r²SCAN predicts that orthorhombic Fe4MgP2 (space group Pnnm) has an E_f of -0.29 eV/atom.

r²SCAN predicts that tetragonal Fe6SrSb (space group P4/nmm) (remark: the magnetic order is undecided) has a net magnetic moment μ of 0.00 μB per atom.

r2SCANh predicts that cubic RhLiS2 (space group Fd-3m) has an E_f of -0.99 eV/atom.

r²SCAN gives CaVC (space group Cmcm) (no spin) an E_f of -0.33 eV/atom.

r2SCAN+U gives La4Co3IO14 (space group P1) an E_f of -2.21 eV/atom.

r2SCAN+U predicts that monoclinic VRuAlO5 (space group P2/c) has a D_calc of 5.39 g/cm3, an energy relative to competing phases of 72 meV atom⁻¹ and a DOS at E_F of 0.18 per eV per atom.

r²SCAN predicts that tetragonal VNi2Te2 (space group P4mm) has an average volume per atom of 18.9 Å3/atom.

HSE gives behierite (TaBO4) an E_f of -2.80 eV/atom.

r2SCAN+rVV10 gives tetragonal Ga2FeCuTl2Te6 (space group P-4m2) an average volume per atom of 29.6 Å3/atom.

r2SCAN+rVV10 gives monoclinic ErH6B (space group P2_1/m) an E_f of -0.42 eV/atom.

r²SCAN predicts that trigonal Mn6VZr4Si (space group P-3m1) has a net magnetic moment μ of 0.98 μB per atom.

r2SCAN+rVV10 gives orthorhombic RhFeLa2Te6 (space group Pmn2_1) a net magnetic moment μ of 0.32 μB per atom.